GGA-PBE run on MgAlCH (space group #123), -1.5% uniaxial strain along [110] finished: density of states within about 0.2 eV of the Fermi energy = 0.105 states/eV per atom
GGA-PBEsol run on fcc platinum finished: density of states within about 0.2 eV of the Fermi energy = 1.777 states/eV per atom, average Fermi velocity = 4.330 10⁵ m/s, isotropic shear modulus μ (Hill approximation) = 68.71 GPa, aggregate Young's modulus Y (VRH) = 191.2 GPa, stiffness matrix element C11 = 364.3 GPa, stiffness matrix element C12 = 257.1 GPa; vs measured: shear modulus 61 GPa (fcc), Young's modulus 165 GPa (fcc, 298 K, annealed), C11 347 GPa (fcc), C12 251 GPa (fcc)
GGA-PBEsol run on MoVN2 (space group #164), -2.4% biaxial strain in the (0001) plane finished: density of states within about 0.2 eV of the Fermi energy = 0.454 states/eV per atom, average Fermi velocity = 5.146 10⁵ m/s, strain energy per atom = 26.24 meV atom⁻¹, average in-plane stress (σ_xx + σ_yy)/2 (tensile > 0) = -19.80 GPa
PW91 run on PbTaCSn (space group P3m1) finished: density of states within about 0.2 eV of the Fermi energy = 0.608 states/eV per atom, average Fermi velocity = 4.531 10⁵ m/s
GGA-PBE run on CuAl4 (space group Ccce), at 7.5 GPa finished: density of states within about 0.2 eV of the Fermi energy = 0.307 states/eV per atom
r²SCAN run on IrLaGe3 (space group #107), on the lattice of LaIrSi3 finished: density of states within about 0.2 eV of the Fermi energy = 0.265 states/eV per atom
GGA-PBEsol run on Ni6BSi2 (space group #189) finished: density of states within about 0.2 eV of the Fermi energy = 0.437 states/eV per atom
GFN1-xTB (tight binding) run on GeSi3C3Sn (space group #156) finished: density of states within about 0.2 eV of the Fermi energy = 0.064 states/eV per atom, isotropic shear modulus μ (Hill approximation) = 59.05 GPa, aggregate Young's modulus Y (VRH) = 155.1 GPa, stiffness matrix element C11 = 236.9 GPa, stiffness matrix element C12 = 72.35 GPa, stiffness matrix element C13 = 84.26 GPa
rev-vdW-DF2 run on HgSnSe2 (space group #187) finished: density of states within about 0.2 eV of the Fermi energy = 0.194 states/eV per atom
r²SCAN run on rocksalt hafnium monocarbide (space group #225), -3% biaxial strain in the (001) plane finished: density of states within about 0.2 eV of the Fermi energy = 0.122 states/eV per atom
optB88-vdW run on NbHf2Sc (space group #25), -1.5% biaxial strain in the (001) plane finished: density of states within about 0.2 eV of the Fermi energy = 0.984 states/eV per atom, average Fermi velocity = 2.835 10⁵ m/s
GFN1-xTB (tight binding) run on NiTi2S2Se2 (space group Cm), -2% uniaxial strain along [100] (remark: doubtful: it relaxed to a cell whose proportions differ from the given one's by over 8%) finished: density of states within about 0.2 eV of the Fermi energy = 1.741 states/eV per atom, strain energy per atom = 0.920 meV atom⁻¹, uniaxial stress (tension positive) = -1.146 GPa
WC run on Ta3HfSi4 (space group #6) finished: density of states within about 0.2 eV of the Fermi energy = 0.482 states/eV per atom
GGA-PBE run on NbZrCN (space group #156) finished: density of states within about 0.2 eV of the Fermi energy = 0.206 states/eV per atom, average Fermi velocity = 4.714 10⁵ m/s, Drude ħω_p (rms average over x, y and z) = 3.454 eV, ω_p (basal plane) = 2.893 eV, ħω_p,c = 4.363 eV, orientation-averaged ρλ product = 23.06 10⁻¹⁶ Ω m²
r2SCAN+rVV10 run on VSSe (space group P-6m2), -1% biaxial strain in the (0001) plane finished: density of states within about 0.2 eV of the Fermi energy = 0.249 states/eV per atom, DOS spin polarization near E_F = -20.41 %, largest atomic spin magnetic moment = 1.009 μ_B
r²SCAN run on SnTiTe4, atomically thin sheet finished: density of states within about 0.2 eV of the Fermi energy = 0.319 states/eV per atom
GGA-PBE run on CuRh2 (space group #140), +1.5% biaxial strain in the (100) plane finished: density of states within about 0.2 eV of the Fermi energy = 1.381 states/eV per atom, DOS spin polarization near E_F = -16.73 %, largest atomic spin magnetic moment = 0.871 μ_B, strain energy per atom = 1.113 meV atom⁻¹, average in-plane stress (σ_xx + σ_yy)/2 (tensile > 0) = 0.568 GPa
PBEsol+D3(BJ) run on In2Cd3Ge3C2 (space group #187), at 3 GPa finished: density of states within about 0.2 eV of the Fermi energy = 0.403 states/eV per atom
LDA run on CuGe2SnO5 (space group #156), -0.75% uniaxial strain along [1-100] finished: density of states within about 0.2 eV of the Fermi energy = 0.280 states/eV per atom
GGA-PBE run on PbBa3O (space group #221), on the lattice of Sr3PbO finished: density of states within about 0.2 eV of the Fermi energy = 0.210 states/eV per atom
WC run on Co2RuSi6 (space group #164), +3% uniaxial strain along [0001] finished: density of states within about 0.2 eV of the Fermi energy = 0.328 states/eV per atom
WC run on NiCoGeSi (space group #47), at 12 GPa finished: density of states within about 0.2 eV of the Fermi energy = 0.537 states/eV per atom, average Fermi velocity = 4.800 10⁵ m/s
WC run on alpha-Ti3Au finished: density of states within about 0.2 eV of the Fermi energy = 1.586 states/eV per atom
PBE+D3(BJ) run on ReTaS2Te2 (space group #156) finished: density of states within about 0.2 eV of the Fermi energy = 0.853 states/eV per atom